DFT results

* Ir(111) slab with a p(2×2) array of O adatoms in threefold fcc positions (¼ monolayer), surface Ir atom (bonded to 9 Ir, and to N of the adsorbate; 1.1 Å below the adsorbate-free surface's top heavy atom) beside reacted N2O (split into N2 (on Ir) and O (on Ir)), coverage 0.98 × 10¹⁴ cm⁻²: RPBE ΔSCF on r²SCAN+rVV10 geometries (remark: other products may be lower) Fermi-referenced Ir 4f7/2 XPS binding energy calibrated to a single measured peak 60.72 eV, binding energy offset of the iridium 4f7/2 photoemission peak from the substrate's own peak -0.09 eV